- aqueous-phase [Pd(C$_{2}$H$_{8}$N$_{2}$)$_{2}$]2+, square planar, singlet, ligand bound by 4 amine N; ligand, in any protonation state: ethylenediamine: ωB97M-V/SMD//B3LYP-D4 with no outer waters intrinsic atomic orbital (IAO) charge of the Pd atom 0.83 e, mean intrinsic atomic orbital charge per ethylenediamine ligand 0.58 e, max q$_{IAO}$(H) 0.348 e